DFT results

transition-state theory on HSE06-D3(BJ)//r2SCAN+rVV10 with a CCSD(T) cluster correction gives the etch step (*Si)GeH(OH)2 + HCl(g) → *SiH + GeHCl(OH)2(g) (HCl breaking the last Ge-Si back bond) on H-terminated Si(111) (one H per surface Si atom) (computational cell spanning 1.15 nm² in the surface plane) (remark: r2SCAN+rVV10 missed its lab check on barriers) a log10 of the reaction rate per free site in s⁻¹ from the gas phase at 1 Torr and 25 °C of -23.3, a log10 of the reaction rate per free site in s⁻¹ from the gas phase at 1 Torr and 250 °C of -12.4, a log10 of the reaction rate per free site in s⁻¹ from the gas phase at 1 Torr and 600 °C of -6.5, a log10 k (k in s⁻¹, reaction from the adsorbed state, 25 °C) of -17.7, a log10 k (k in s⁻¹, reaction from the adsorbed state, 250 °C) of -4.9 and a log10 k (k in s⁻¹, reaction from the adsorbed state, 600 °C) of 2.0. transition-state theory on r2SCAN+rVV10 predicts that the etch step (*O)2SiF2 + MeOH(g) → (*O)SiF2(OCH3) + *OH (MeOH breaking the Si-O back bond) on α-quartz SiO2(0001) slab at a geminal hydroxyl coverage of 9.7 OH/nm² (computational cell spanning 1.44 nm² in the surface plane) (remark: this method missed its lab check on barriers; a higher saddle may lie on the way) has a log10 of the reaction rate per free site in s⁻¹ from the gas phase at 1 Torr and 250 °C of -3.2, a log10 of the reaction rate per free site in s⁻¹ from the gas phase at 1 Torr and 600 °C of -1.4, a log10 k (k in s⁻¹, reaction from the adsorbed state, 25 °C) of -8.3, a log10 k (k in s⁻¹, reaction from the adsorbed state, 250 °C) of 0.1 and a log10 k (k in s⁻¹, reaction from the adsorbed state, 600 °C) of 4.6.